{"formula": "strontium titanium vanadium oxide (Sr3Ti2VO9)", "sg": "C2/m, No. 12", "xc": "r2SCAN+U shifted to the HSE06 gap", "calculated absorption onset relative to the band gap [eV]": 1.45, "lowest photon energy with direct absorption coefficient α_dir ≥ 10 μm⁻¹ [eV]": 3.64, "direct contribution to the absorption coefficient at 589 nm [per μm]": 0.00, "ideal solar cell efficiency for a 0.5 μm thick absorber with direct absorption only [%]": 1.5}